Computed values

When Al3As2Sb (P6_3mc, hexagonal) is calculated with HSE12s, the computed minimum direct energy gap is 1.387 eV.

When the (100) facet of Y2Pd2Cu3 (C2/m, monoclinic) (13.3 Å slab) is calculated with r2SCAN meta-GGA, the ⟨dNN⟩ is 2.600 angstrom, the film thickness (nucleus to nucleus) is 11.44 angstrom and the minimum interatomic distance is 2.448 angstrom.